Calculations on a free-standing (101) film of 8 cation layers cut from polar orthorhombic (Pca21) Hf0.5Zr0.5O2 (polar axis c, Hf and Zr in alternate planes, with 1 × (O replaced by N on the positive face and O replaced by F on the negative face) per 37 Å² cell) with r2SCAN+rVV10 (remark: not checked against measurements) yield a mean QTAIM charge of the cations in cation plane 1 from the surface at the positive end of the polarization of 2.52 e, a mean QTAIM charge of the cations in cation plane 2 from the surface at the positive end of the polarization of 2.61 e, a mean QTAIM charge of the cations in cation plane 3 from the surface at the positive end of the polarization of 2.65 e, a mean QTAIM charge of the cations in cation plane 4 from the surface at the positive end of the polarization of 2.67 e, a mean QTAIM charge of the cations in cation plane 5 from the surface at the positive end of the polarization of 2.67 e and a mean QTAIM charge of the cations in cation plane 6 from the surface at the positive end of the polarization of 2.67 e.

With r2SCAN+rVV10, we obtain for a Pca2_1 HfO2 (110) slab in vacuum (3 cation layers) (without surface passivation, polar axis along [001]) (remark: not checked against measurements; it may have no barrier to the lower form; only metastable) an average Bader charge per cation in cation layer 1 from each surface, both sides averaged of 2.57 e and an average Bader charge per cation in cation layer 2 from each surface, both sides averaged of 2.65 e.

With r2SCAN+rVV10, we obtain for a free-standing (101) film of 7 cation layers cut from non-polar orthorhombic (Pbcn) ZrO2 (indexed on a 5.0 × 5.6 × 5.2 Å cell, bare) (remark: not checked against measurements; the Pbcn crystal isn't quite a minimum) an average Bader charge per cation in cation layer 1 from the higher-E_vac surface of 2.62 e, an average Bader charge per cation in cation layer 2 from the higher-E_vac surface of 2.66 e, an average Bader charge per cation in cation layer 3 from the higher-E_vac surface of 2.67 e, an average Bader charge per cation in cation layer 4 from the higher-E_vac surface of 2.69 e, an average Bader charge per cation in cation layer 5 from the higher-E_vac surface of 2.68 e and an average Bader charge per cation in cation layer 6 from the higher-E_vac surface of 2.67 e.